DFT results

[PET-OMat-S (machine-learned potential)] hexagonal Ge2Sb2Te5 in P-3m1 (remark: doubtful: it includes the strain energy of another functional's geometry): E_f = -0.11 eV/atom; vs measured: formation enthalpy -96.16 kJ/mol (layered tetradymite-like, 298 K, silver-saturated, extrapolated from 455-505 K, EMF of galvanic cells)